Calculated properties

formula, symmetry, case, functional, result
Hf4TiC2N3, R3m, under uniaxial strain of -0.75% in the [0001] direction, r2SCAN meta-GGA, electronic DOS in a window of about ±0.2 eV centered on the Fermi energy 0.243 states/eV per atom; elastic strain energy 0.910 meV/atom; uniaxial stress (tension positive) -3.406 GPa
rhombohedral GST124, -, -, B3LYP, theoretical smallest direct gap 1.017 eV